DFT results

| Compound | Space group | Case | Theory | Remark | Lowest zone-centre optic mode frequency (negative when imaginary) [1/cm] |
|---|---|---|---|---|---|
| Nb2MnCu9 | P4/mmm | - | PET-OMat-S (machine-learned potential) | not the ground state | -38.24 |
| Co12Mo2NbW | P-6m2, hexagonal | - | PET-OMat-S (machine-learned potential) | - | 108.1 |
| Cs2SnF6 | Fm-3m | - | DFT-PBEsol | - | 46.70 |
| Ge4Rh6Y | P-6m2, hexagonal | - | SevenNet-0 (machine-learned potential) | - | 75.70 |
| AuS3SrY | C2/m, monoclinic | - | DFT-PBEsol | doubtful | -99.90 |
| Au7Co | Fm-3m, cubic | - | DFT-PBEsol | not the ground state | 39.23 |
| zinc fluorotitanate | Fm-3m, cubic | - | vdW-DF2 | - | -51.94 |
| C14H16N2O6 | P-1 | at 4 GPa | rVV10 | doubtful: the cell isn't fully relaxed | 81.97 |
| C10H12P2 | P-1, triclinic | - | PET-OMat-S+D3(BJ) (machine-learned potential) | doubtful: it relaxed to a cell whose proportions differ from the given one's by over 8% | 47.26 |
| C20H18 | C2, monoclinic | - | PET-MAD-S 1.6+D3(BJ) (machine-learned potential) | - | 49.21 |
| Hf3Ta3GeSi2 | P-62m | - | DFT-HSE06 | - | -138.1 |
| CrNb6OsRu4 | Immm, orthorhombic | - | PET-OMat-S (machine-learned potential) | - | 63.40 |
| C2OsU2 | I4/mmm, tetragonal | biaxial ε∥ = +3.6%, (001) plane | DFT-PBEsol | - | 82.73 |
| Ge5Pb2Sn7 | Cm, monoclinic | - | PET-MAD-S 1.6 (machine-learned potential) | - | 27.68 |
| Cu2O2Pb | I4_1/amd, tetragonal | - | MACE-MPA-0 (machine-learned potential) | - | -166.8 |
| UBC | Cmcm | +2.4% biaxial strain in the (001) plane, other dimensions held | PET-OMat-S (machine-learned potential) | - | 113.3 |
| CoPt4Zn | P4/mmm, tetragonal | - | rVV10 | - | 55.81 |
| F8IO2Sb | P2_1/c, monoclinic | under 8 GPa | rVV10 | - | 68.30 |
| In7NSb6 | R3m | - | PET-OMat-S (machine-learned potential) | - | -41.50 |
| Hf3FeCu | Fmmm | - | PET-OMat-S (machine-learned potential) | - | 54.43 |
| Cu9InSn2 | P4/mmm, tetragonal | - | PET-OMat-S (machine-learned potential) | - | 60.15 |
| AgCo4Fe | Pmm2, orthorhombic | - | DFT (LDA) | - | 84.48 |
| Ge4SSnTe4 | R-3m, rhombohedral | - | PET-OMAD-S (machine-learned potential) | - | -83.28 |
| Ca2CoNPt | P4/mmm, tetragonal | - | DFT-HSE06 | - | 47.80 |
| Fe2Si2Th | I4/mmm, tetragonal | -1.2% uniaxial deformation along [100] | DFT-PBEsol | - | 134.6 |
| CCuNO | P6_3mc, hexagonal | - | SevenNet-0 (machine-learned potential) | - | -120.2 |
| Sc3Ru4Sb | R-3m | - | SevenNet-0 (machine-learned potential) | - | 90.13 |
| F6MoNi | R-3, rhombohedral | - | MACE-MPA-0 (machine-learned potential) | - | 87.36 |
| PSbTe | P4/nmm, tetragonal | - | rVV10 | - | -340.2 |
| CaCu2LaSi4 | Amm2, orthorhombic | - | PET-OMat-S (machine-learned potential) | - | -26.92 |
| Be2Cd2Se3Te | C2, monoclinic | - | PET-MAD-S 1.6+D3(BJ) (machine-learned potential) | - | 57.07 |
| NbPt | P4/nmm, tetragonal | - | DFT-PBEsol | - | 110.4 |